First-principles data

## Zr(CH2)(CH3) adsorbed on Al-terminated D023-ZrAl3(110)
optB88-vdW//rev-vdW-DF2 results
remark: the same calculation in rev-vdW-DF2 missed its lab check
formation energy (against Zr(s), CH4(g) and H2(g)): 0.62 eV

## splitting of adsorbed CH into adsorbed carbon and hydrogen atoms on the iridium (111) surface already carrying 9.7 oxygen atoms per square nanometer, 1.03 nm² cell
optB88-vdW//rev-vdW-DF2 results
remark: not checked against measurements; the layer rearranges into a higher form than its reference, and a lower one may exist; the search may have missed a lower arrangement of the layer
reaction energy (each species adsorbed separately): 1.60 eV

## hexagonal La2O3 (P-3m1), Cr on La's site, net spin 3 μB at charge 0 and 4 μB at charge -1
HISS results
remark: one vibration describes it poorly; such values missed their lab check
Huang Rhys factor (charge 0, from the geometry of charge -1): 47
effective phonon energy (charge 0, along the 0/-1 configuration coordinate): 36 meV
Huang Rhys factor (charge -1, from the geometry of charge 0): 78
effective phonon energy (charge -1, along the 0/-1 configuration coordinate): 24 meV

## amorphous oxide with a metal composition of In:Ga:Zn = 1:3:6, O atom (bonded to 1 In and 3 Zn at 1.92 to 2.10 Å), defect-free, quenched sample 6
HSE06 on r²SCAN geometries results
remark: such values missed their lab check; a learned potential made the glass
quadrupole coupling C_Q of ¹⁷O: 2.91 MHz

## amorphous oxide with a metal composition of In:Ga:Zn = 1:2:1, H on metal at an O vacancy holding one H (charge -1; with two electrons trapped on metals)
LAK on r²SCAN geometries results
remark: such values missed their lab check, which had only other elements; a learned potential made the glass; some sites may ionize in a larger cell; some sites aren't minima in HSE06; some sites include a lasting rearrangement of the glass; most sites are probably less stable than at charge +1
size of the quadrupole coupling C_Q of ²H (mean over the 5 sites where it's bonded to 1 Ga and 1 Zn): 0.079 MHz
size of the quadrupole coupling C_Q of ²H (mean over the 6 sites where it's bonded to 1 In and 1 Zn): 0.062 MHz

## Pca2_1 HfO2 (011) slab in vacuum (8 cation layers), polar axis c, with 1 × (NH2⁻ added on the positive face and H⁺ added on the negative face) per 37 Å² cell
r²SCAN+rVV10 results
remark: not checked against measurements; the bare film is only metastable
energy change from the bare film (per pair of charges put on the faces, taking up NH3, negative if favorable): -2.531 eV

## extra Zn atom at an interstitial site near the amorphous HfO2/amorphous In3GaZn2O8 interface, 2.7 Å into the amorphous In3GaZn2O8 from interface 2, bonded to 4 O at charge +2
HISS results
remark: one site in one model; shallow levels aren't counted
stable charge across the gap of amorphous In3GaZn2O8: 2 e

## In3AlAs4 (P-43m), Pd on In's site, an ordered alloy
r²SCAN+rVV10 with HSE06 band edges results
highest stable charge: 1 e
lowest stable charge: -1 e

## metathesis reaction SiF4 + SiH2I2 → SiF3I + SiH2FI in the gas phase
transition-state theory with Eckart tunneling on ωB97M-V//ωB97X-D3(BJ) results
remark: not checked against measurements
log10 of the rate constant in cm³ molecule⁻¹ s⁻¹ (100 °C, high-pressure limit): -37.2
log10 of the rate constant in cm³ molecule⁻¹ s⁻¹ (200 °C, high-pressure limit): -32.3
log10 of the rate constant in cm³ molecule⁻¹ s⁻¹ (300 °C, high-pressure limit): -29.1
log10 of the rate constant in cm³ molecule⁻¹ s⁻¹ (400 °C, high-pressure limit): -26.8

## Co diffusing along the (11-23)[1-100] STGB of hcp Ru
DFT (PBEsol) results
remark: the same calculation in r2SCAN missed its lab check; may depend on the cell's width
migration barrier of the Co interstitial or interstitialcy (along [11-2-2]): 1.55 eV

## wurtzite GaN (P63mc), Os on Ga's site, charge +1, atom: Ga with 4 N at 1.93 to 1.98 Å, 3.2 Å from the defect
DFT (r2SCAN) results
Bader charge of Ga (ground state): 1.61 e
change in the Bader charge of Ga (from the perfect crystal): 0.00 e

## Hf–O bond cleavage in Hf(OH)2F-OHf(OH)3 (a cluster model of HfO2) by H3PO4 in aqueous solution, 3 further explicit waters, etchant at 1 mol/L, a path on which the metal first binds the new group
ωB97M-V/SMD//B3LYP-D4 results
remark: this method missed its lab check; includes the metal's uptake of water; the metal may hold too few waters; forms with a further bridge, which can be much lower, were left out
Gibbs energy of the product complex relative to the separated reactants (25 °C): -125.5 kJ/mol

## added sulfur atom in amorphous Ru50Ta50, in one cell, at the most stable site, with nearby atoms Ru 2.26, Ru 2.27, Ru 2.36, Ta 2.36, Ta 2.52, Ta 2.53, Ru 2.63 Å away, without zero-point energy
PBEsol on rescaled r²SCAN geometries results
remark: not checked against measurements; a learned potential made the glass
solution energy at the most stable site (per atom, from triplet S2 gas): -2.11 eV

## C-type Y2O3, Ge_Y, on the Y site with 6 O neighbours at a mean 2.28 Å, net spin 0 μB at charge -1 and 1 μB at charge -2, in a metastable form at charge -1
HISS results
mass-weighted displacement ΔQ between the charge states (-1/-2): 6.02 amu^½ Å
largest displacement of an atom between the charge states (-1/-2): 0.64 Å

## F + AlH(CH3)2 → HF + Al(CH3)2 (abstraction, gas phase)
r²SCAN-D4//ωB97X-D3(BJ) results
reaction enthalpy at 298 K: -214.3 kJ/mol

## ZrO2 in the antipolar Pbca structure with a cation-site Ti doping level of 12.5%, clamped to the polar phase's (001) plane at -2% biaxial strain, in its own lowest orientation, one quasi-random Zr28Ti4O64 cell
DFT (r2SCAN) results
remark: not checked against measurements
energy relative to the polar Pca21 film: -9.2 meV per formula unit

## beta-Ga2O3 (C2/m), Be on Ga's site next to Li on Ga's site, charge -2, spin 1/2, on the Ga site with 4 O at a mean 1.84 Å and the Ga site with 6 O at a mean 2.00 Å, about C1 symmetry, nucleus: O with 3 Ga at 1.86 to 1.95 Å, 2.67 Å from the atom with the most spin
hybrid DFT (HSE06) results
net p spin on the atom (in its PAW sphere): 0.051 electrons

## V_O filled by one H in amorphous In-Mg-O, In:Mg = 5:1
DFT (r2SCAN) results
remark: a learned potential made the glass; not checked against measurements; the RPA puts such levels lower in energy; only 6 of 12 sites gave a value; leaves out sites that trap nothing; some of its traps are shallow in r2SCAN, and may ionise in a larger cell
standard deviation over sites of the transition level (+1/-1): 0.35 eV
standard deviation over sites of the transition level (+1/-1, after any downhill hop at each charge): 0.37 eV

## 4H-SiC (P63mc), vacancy of Si next to interstitial F, 4H polytype, charge -3, Cs symmetry, local vibrational mode: the only one, mainly a stretch of C-F
HSE06 at r²SCAN's lattice results
remark: may lie within the host's longitudinal optical band
harmonic wavenumber: 1072 cm-1

## interstitial Cl in amorphous In-Zn oxide (In:Zn = 1:2), mean over sites
DD-PBE0 + transition-state theory with r²SCAN prefactors results
remark: a learned potential made the glass; not checked against measurements; a lower hop is often missed; one hop doesn't show how mobile it is
log10 of the lowest-barrier hop's rate per second (charge -1, Cl moves to another place, at 100 °C): -1.8
log10 of the lowest-barrier hop's rate per second (charge -1, Cl moves to another place, at 250 °C): 2.2
log10 of the lowest-barrier hop's rate per second (charge -1, Cl moves to another place, at 400 °C): 4.5

## dissociation of the RhO(1,5-cyclooctadiene) adsorbate into Rh(1,5-cyclooctadiene)* and O* on Rh(100), cod: 1,5-cyclooctadiene
harmonic transition-state theory on rev-vdW-DF2 results
remark: this method missed its lab check on barriers; the saddle has no imaginary mode on a rigid slab
log10 of the forward rate constant in s⁻¹ (200 °C): 11.3
log10 of the forward rate constant in s⁻¹ (300 °C): 11.6
log10 of the forward rate constant in s⁻¹ (400 °C): 11.8
log10 of the backward rate constant in s⁻¹ (300 °C, per site at unit coverages): 10.3

## amorphous SiO2 bearing 2.1 trimethylsiloxy (OSiMe3) groups and 2.1 OH per nm², O atom (in C7H6O; bonded to C, and to Si of the surface) of reacted benzaldehyde (turned into C8H9O (with CH3 from the slab, on Si)), coverage 0.69 per nm²
r²SCAN+rVV10 results
remark: one small patch, and a learned potential made the glass; the surface is metastable, as it has a lower form; other products may be lower
bond length O-C: 1.43 Å
bond length O-Si (to the surface): 1.63 Å
height above the adsorbate-free surface's top heavy atom: -1.0 Å

## bare W(110) slab, O atom (in C11H10Co2O5; bonded to C, and to 2 W of the surface) of the adsorbed product of the step CCTBA → CO* + C11H10Co2O5* (CCTBA dissociates at its Co-C bond), coverage 0.88 per nm²
r²SCAN on r²SCAN+rVV10 geometries results
remark: the product may have lower forms
Bader charge of O (ground state): -1.16 e
Bader charge of O (with the core hole, counting its charge): -0.76 e
adsorbate's gain of Bader electrons with the core hole (which overstates the charge transfer): 0.83

## adsorbate-free Pt(111) surface, ordered monolayer of the carboxylic acid C12H24O2 (R-COOH → RCOO* + ½ H2, R = undecyl)
optB88-vdW on rev-vdW-DF2 geometries results
remark: this kind of calculation missed its lab check
packing density with the lowest energy per molecule (out of 3.75, 4.28 and 5): 5.00 molecules/nm²